Computed values

With r2SCAN+rVV10, we obtain for an m-HfO2 (-101) slab in vacuum (P21/c, 16 cation layers) (adsorbate-free) (remark: this method missed its lab check) a deviation of the cation interplanar spacing d_7,8 from its bulk value (planes indexed from the surface, averaged over the two film surfaces) of -0.1 % and a deviation of the cation interplanar spacing d_8,9 from its bulk value (planes indexed from the surface, averaged over the two film surfaces) of 0.0 %. With r2SCAN+rVV10, we obtain for a freestanding (110)-oriented film of rocksalt MgO (Fm-3m, 10 cation layers thick) (2×2 cell of area 50 Å², 2 O on each side replaced one-for-one with NH) (remark: not checked against measurements; sensitive to the arrangement of H) a (d_7,8 − d_bulk)/d_bulk for cation planes numbered from the face with higher E_vac of -2.4 %, a (d_8,9 − d_bulk)/d_bulk for cation planes numbered from the face with higher E_vac of 6.2 % and a (d_9,10 − d_bulk)/d_bulk for cation planes numbered from the face with higher E_vac of -13.0 %. With r2SCAN+rVV10, we obtain for a free-standing Hf0.5Zr0.5O2 slab (parent phase: polar orthorhombic Pca21, orientation: (011), cation layers: 8) ([001] polar axis, Hf and Zr on alternating atomic planes, adsorption of 3 H2O per face plus transfer of 1 H⁺ from the positive to the negative face in each 37 Å² cell) (remark: not checked against measurements) a relative change in interlayer spacing from the bulk value for cation layers 7 and 8 (layer 1 at the positive face of the polarisation) of -3.5 %. With r2SCAN+rVV10, we obtain for a free-standing ZrO2 slab (parent phase: polar orthorhombic Pca21, orientation: (101), cation layers: 8) (polar along c, 1×2 lateral cell, O²⁻ excess on the positive face and equal deficit on the negative face, each 1 per 74 Å²) (remark: not checked against measurements) a relative change in interlayer spacing from the bulk value for cation layers 7 and 8 (layer 1 at the positive face of the polarisation) of -8.4 %. With r2SCAN+rVV10, we obtain for the 10-cation-layer free-standing (11-20) slab of hexagonal wurtzite ZnO (P63mc) (after adsorption of 2 H2O per 29 Å² on each of the two surfaces) (remark: not checked against measurements; sensitive to the arrangement of H) a (d_7,8 − d_bulk)/d_bulk for cation planes numbered from the face with higher E_vac of 0.6 %, a (d_8,9 − d_bulk)/d_bulk for cation planes numbered from the face with higher E_vac of -1.4 % and a (d_9,10 − d_bulk)/d_bulk for cation planes numbered from the face with higher E_vac of 3.9 %.